Within LDA (CP2K, on a learned potential's structure, mesh ang: 28, transmission mesh ang: 130), a Σ5 (310) boundary in copper containing a substitutional sulfur impurity at the expanded site is found to have a RA product of 0.819 fΩ m².
a (202̄1) grain boundary in Ru with interstitial O at site 1 was studied in r²SCAN (our DFT code, on a learned potential's structure), where its RA product equals 0.787 fΩ m².
Within r²SCAN (CP2K, on a learned potential's structure, mesh ang: 28, transmission mesh ang: 130), the Ru(202̄1) GB is found to have a RA product of 0.483 fΩ m².
Within r²SCAN (our DFT code, on a learned potential's structure, mesh ang: 28, transmission mesh ang: 130), a (10-14) grain boundary in Ru with C in hole 1 is found to have a RA product of 0.667 fΩ m².
Within LDA (CP2K, on a learned potential's structure, mesh ang: 28, transmission mesh ang: 130), Cu Σ5(310) GB + V_Cu (tight site, ×2 cell) is found to have a RA product of 0.17 fΩ m².
Σ9(114) Cu with O_Cu at the tight GB site was studied in LDA (SIESTA, on a learned potential's structure, single-ζ), where its RA product equals 0.503 fΩ m².